Calculated properties

DFT (r2SCAN) run on CaGa2Ge (space group No. 123) finished: mean atomic volume = 20 Å³/atom